Computed values

r²SCAN+rVV10 run on SiClF3 (P21), (21-1) surface finished: E_surf = 0.11 J/m^2
r²SCAN+rVV10 run on Sr3Y4O9 (R32) finished: average volume per atom = 16.0 Å3/atom
DFT (r2SCAN) run on Ti4Sn (Imma, no. 74), (105) slab finished: work function φ = 4.20 eV
r²SCAN+rVV10 run on Ni(NH3)2C2O4 (C2/c) finished: K_0 = 28 GPa